Computed values

1. stannite HgCu2GeTe4 [I-42m]: DFT-r2SCAN magnetization M 0.0 μB per atom
2. Ti4NbN4 [I4/m]: DFT-r2SCAN magnetization M 0.0 μB per atom
3. rutile tin(IV) oxide [P42/mnm]: HSEsol magnetization M 0.0 μB per atom
4. DyCsS2 [R-3m]: optB86b-vdW (remark: 4f moments left out) magnetization M 0.0 μB per atom
5. GaTi7O16 [Immm]: r2SCANh magnetization M 0.0 μB per atom
6. PtBa2Si3 [Fmmm]: DFT-r2SCAN magnetization M 0.0 μB per atom
7. AlGa2Mn5 [I4/mmm]: DFT-r2SCAN magnetization M 0.0 μB per atom
8. Bi2NiO6 [P42/mnm]: r2SCAN+rVV10 magnetization M 0.0 μB per atom
9. Rh6CuIn5 [Cmmm]: DFT-r2SCAN magnetization M 0.0 μB per atom
10. tetragonal CeC2 [I4/mmm]: DFT-r2SCAN magnetization M 0.0 μB per atom
11. CuSm2As3O [Pnma]: DFT-r2SCAN (remark: 4f moments left out) magnetization M 0.0 μB per atom
12. AlZn3Y4 [Pmmm]: DFT-r2SCAN magnetization M 0.0 μB per atom
13. FeCu7Lu24O48 [P-1]: DFT-r2SCAN (remark: the magnetic order is undecided) magnetization M 0.0 μB per atom
14. Cd3SrO4 [Cmmm]: DFT-HSE06 magnetization M 0.0 μB per atom
15. MnW3B4 [Pmm2]: DFT-r2SCAN magnetization M 0.3 μB per atom
16. BiSc2O [P63/mmc]: r2SCAN+rVV10 magnetization M 0.0 μB per atom
17. Pb3In3IrNi5 [Pmm2]: DFT-r2SCAN magnetization M 0.0 μB per atom
18. Pa2CeO7 [R-3m]: DFT-HSE06 magnetization M 0.0 μB per atom
19. Ca8Mg8ZrO32As7F8 [C2]: r2SCANh (remark: the magnetic order is undecided) magnetization M 0.0 μB per atom
20. V2Ti [I4/mmm]: DFT-r2SCAN magnetization M 0.0 μB per atom
21. Ba7InTa16O48 [Cm]: B3LYP (remark: the magnetic order is undecided) magnetization M 0.0 μB per atom
22. GaSc3O6 [R-3]: r2SCAN+rVV10 magnetization M 0.0 μB per atom
23. BaPd2Sb [Pnma]: DFT-r2SCAN magnetization M 0.0 μB per atom
24. Cu3SiSe4 [I-42m]: r2SCAN+rVV10 magnetization M 0.0 μB per atom
25. Sc4BiTe3 [P63/mmc]: r2SCAN+rVV10 magnetization M 0.0 μB per atom
26. CdTl2Te2 [Ibam]: r2SCAN+rVV10 magnetization M 0.0 μB per atom
27. Tl3NaSe4 [P4/mcc]: DFT-r2SCAN magnetization M 0.0 μB per atom
28. Pd15InBi4 [P4/mmm]: DFT-r2SCAN magnetization M 0.0 μB per atom
29. sodium triniobate [Pmmn]: DFT-HSE06 magnetization M 0.0 μB per atom
30. AgNb15B16 [Cmm2]: DFT-r2SCAN magnetization M 0.0 μB per atom
31. GaHg2CuSe4 [I-42m]: HSE06+D3 magnetization M 0.0 μB per atom
32. LaCuTeS [P21/c]: DFT-r2SCAN magnetization M 0.0 μB per atom